Simulation summary

The band of the Si-O stretch of O bonded to Hf and Si (mixed with the C-C stretch of CH3 bonded to C; the higher in wavenumber of 2 such; one mode per cell) at the reacting site before the step (O)2Hf(NEtMe)2* + H2O → (O)2Hf(NEtMe)(OH)* + HNEtMe (earlier: Hf(NEtMe)4 binds at O-H and loses NEtMe as HNEtMe, then the grafted group loses NEtMe as HNEtMe to another O-H) on amorphous SiO2 with 4.1 OH per nm² (1.5 nm² cell) was studied in r²SCAN+rVV10 (remark: such values missed their lab check in r2SCAN+rVV10; one small patch, and a learned potential made the glass), where its harmonic wavenumber equals 1065 cm-1.